Within r²SCAN+rVV10 with HSE06 band edges, orthorhombic BiTaO<sub>4</sub> (110) on monoclinic BiVO<sub>4</sub> (110) is found to have a valence band offset (BiTaO<sub>4</sub> relative to BiVO<sub>4</sub>) of -0.615 eV and a conduction band offset (BiTaO<sub>4</sub> relative to BiVO<sub>4</sub>) of 0.460 eV.